Simulation summary

Mobile holes (h⁺) in La4Ba3O9 in R3 was studied in HSE06+SOC, where its thermoelectric power at 600 K and a carrier density of 1e+18 cm⁻³ equals 761 μV/K, its thermoelectric power at 600 K and a carrier density of 1e+19 cm⁻³ equals 563 μV/K, its thermoelectric power at 600 K and a carrier density of 1e+20 cm⁻³ equals 365 μV/K and its thermoelectric power at 600 K and a carrier density of 1e+21 cm⁻³ equals 171 μV/K.
Within HSE06+SOC, mobile holes (h⁺) in AgThPO in P4/nmm is found to have a thermoelectric power at 600 K and a carrier density of 1e+18 cm⁻³ of 215 μV/K, a thermoelectric power at 600 K and a carrier density of 1e+19 cm⁻³ of 236 μV/K and a thermoelectric power at 600 K and a carrier density of 1e+20 cm⁻³ of 107 μV/K.
Within HSE06+SOC, n-type conduction in VAgOF4 in P21/c (remark: The electrons are so heavy that they may hop rather than move in bands, which the calculation assumes) is found to have a thermoelectric power at 600 K and a carrier density of 1e+18 cm⁻³ of -864 μV/K, a thermoelectric power at 600 K and a carrier density of 1e+19 cm⁻³ of -666 μV/K, a thermoelectric power at 600 K and a carrier density of 1e+20 cm⁻³ of -467 μV/K and a thermoelectric power at 600 K and a carrier density of 1e+21 cm⁻³ of -265 μV/K.
Mobile holes (h⁺) in yttrium nitrate in P21/c was studied in HSE06+SOC (remark: The holes are so heavy that they may hop rather than move in bands, which the calculation assumes), where its thermoelectric power at 600 K and a carrier density of 1e+18 cm⁻³ equals 801 μV/K, its thermoelectric power at 600 K and a carrier density of 1e+19 cm⁻³ equals 603 μV/K, its thermoelectric power at 600 K and a carrier density of 1e+20 cm⁻³ equals 404 μV/K and its thermoelectric power at 600 K and a carrier density of 1e+21 cm⁻³ equals 203 μV/K.
Mobile holes (h⁺) in Ca4GeN4 in P21/c was studied in r²SCAN+SOC, where its thermoelectric power at 600 K and a carrier density of 1e+18 cm⁻³ equals 771 μV/K, its thermoelectric power at 600 K and a carrier density of 1e+19 cm⁻³ equals 572 μV/K, its thermoelectric power at 600 K and a carrier density of 1e+20 cm⁻³ equals 375 μV/K and its thermoelectric power at 600 K and a carrier density of 1e+21 cm⁻³ equals 185 μV/K.
Mobile holes (h⁺) in BiAlPd2Hf2 in I-42d was studied in HSE06+SOC, where its thermoelectric power at 600 K and a carrier density of 1e+18 cm⁻³ equals 364 μV/K, its thermoelectric power at 600 K and a carrier density of 1e+19 cm⁻³ equals 485 μV/K, its thermoelectric power at 600 K and a carrier density of 1e+20 cm⁻³ equals 294 μV/K and its thermoelectric power at 600 K and a carrier density of 1e+21 cm⁻³ equals 114 μV/K.
Electrons in PbZrO3 in P21/c was studied in HSE06+SOC, where its thermoelectric power at 600 K and a carrier density of 1e+18 cm⁻³ equals -704 μV/K, its thermoelectric power at 600 K and a carrier density of 1e+19 cm⁻³ equals -505 μV/K, its thermoelectric power at 600 K and a carrier density of 1e+20 cm⁻³ equals -309 μV/K and its thermoelectric power at 600 K and a carrier density of 1e+21 cm⁻³ equals -125 μV/K.
Within r²SCAN+SOC, n-type conduction in SnAu4P10 in R3m (remark: The undoped crystal's own electrons and holes change the coefficient by 10 μV/K or more up to 10²⁰ per cm³ at 300 K, up to 10²⁰ at 600 K and up to 10²⁰ at 900 K, and the second set's often at heavier doping and lower temperature too. Those values hang on the overlap, and on giving electrons and holes the same relaxation time. r2SCAN can close a real gap. HSE06 gives these bands no gap) is found to have a thermoelectric power at 600 K and a carrier density of 1e+18 cm⁻³ of -6 μV/K, a thermoelectric power at 600 K and a carrier density of 1e+19 cm⁻³ of -7 μV/K, a thermoelectric power at 600 K and a carrier density of 1e+20 cm⁻³ of -23 μV/K and a thermoelectric power at 600 K and a carrier density of 1e+21 cm⁻³ of -42 μV/K.
N-type conduction in In2TeS4 in I4/m was studied in r²SCAN+SOC, where its thermoelectric power at 600 K and a carrier density of 1e+18 cm⁻³ equals -558 μV/K, its thermoelectric power at 600 K and a carrier density of 1e+19 cm⁻³ equals -361 μV/K, its thermoelectric power at 600 K and a carrier density of 1e+20 cm⁻³ equals -176 μV/K and its thermoelectric power at 600 K and a carrier density of 1e+21 cm⁻³ equals -57 μV/K.
Mobile holes (h⁺) in AuCsSe3 in C2/c was studied in HSE06+SOC, where its thermoelectric power at 600 K and a carrier density of 1e+18 cm⁻³ equals 626 μV/K, its thermoelectric power at 600 K and a carrier density of 1e+19 cm⁻³ equals 429 μV/K, its thermoelectric power at 600 K and a carrier density of 1e+20 cm⁻³ equals 243 μV/K and its thermoelectric power at 600 K and a carrier density of 1e+21 cm⁻³ equals 112 μV/K.
Within HSE06+SOC, n-type conduction in lithium scandium pyrophosphate in P21 is found to have a thermoelectric power at 600 K and a carrier density of 1e+18 cm⁻³ of -745 μV/K, a thermoelectric power at 600 K and a carrier density of 1e+19 cm⁻³ of -547 μV/K, a thermoelectric power at 600 K and a carrier density of 1e+20 cm⁻³ of -349 μV/K and a thermoelectric power at 600 K and a carrier density of 1e+21 cm⁻³ of -158 μV/K.
N-type conduction in praseodymium oxyselenide in P-3m1 was studied in HSE06, where its thermoelectric power at 600 K and a carrier density of 1e+18 cm⁻³ equals -579 μV/K, its thermoelectric power at 600 K and a carrier density of 1e+19 cm⁻³ equals -382 μV/K, its thermoelectric power at 600 K and a carrier density of 1e+20 cm⁻³ equals -194 μV/K and its thermoelectric power at 600 K and a carrier density of 1e+21 cm⁻³ equals -63 μV/K.